Calculated properties

TASK run on oxygen vacancy near the a-HfO2/a-SiO2 interface, 0.8 Å into the amorphous SiO2 from interface 1 (remark: one site in one model; a nearby site is lower; a lower state of another sort isn't counted; the same calculation in HSE06 missed its lab check) finished: Fermi level above the amorphous HfO2 VBM at which charge states +2 and 0 have equal formation energy = 1.26 eV
HISS run on V_O + H near the interface of a-HfO2 on a-Al2O3, 0.1 Å into the amorphous Al2O3 from interface 1 (remark: one site in one model; a metastable level in HSE06; the glass itself may hold the carrier; the passivant doesn't stay bonded at the defect; the defect moves or rebonds away from this site; a nearby site is lower; a lower state of another sort isn't counted; includes a wider rearrangement of the stack; its depth differs with its charge; the same calculation in HSE06 missed its lab check) finished: Fermi level above the amorphous HfO2 VBM at which charge states +3 and +2 have equal formation energy = 6.19 eV